Simulation summary

[DFT (PBEsol)] In3 Ni2 [P-3m1], (10-10) surface plane, film thickness 7.5 Å: workfunction = 4.4 eV
[DFT (PBE)] ordered Sc0.6Al0.4N [C2/m], (100) surface plane, film thickness 4.4 Å: workfunction = 5.1 eV
[vdW-DF-C09] o-zirconium ruthenium phosphide, (010) surface plane, film thickness 5.8 Å: workfunction = 3.9 eV
[DFT (PBE)] copper monoxide (CuO) [P4_2/mmc], (101) surface plane, film thickness 12.6 Å: workfunction = 5.6 eV [experimental value: CuO (C2/c): work function 5.34 eV (photoemission)]
[DFT (PBEsol)] C16 Zr2Fe, (101) surface plane, film thickness 4.2 Å: workfunction = 3.7 eV
[DFT (PBE)] Al1 Au1 Ga1 [R-3m], (11-20) surface plane, film thickness 8.5 Å: workfunction = 4.5 eV
[DFT (PBE)] C6 Ta5 W1 [Cmmm], (010) surface plane, film thickness 13.4 Å: workfunction = 3.8 eV
[DFT (PBE)] Cu2 Pt1 [P-3m1], (11-20) surface plane, film thickness 6.7 Å: workfunction = 4.7 eV